{"formula": "Ca2MgZn4ON4", "sg": "P2_1/m", "xc": "r²SCAN", "magnetic moment [μB/atom]": 0.00}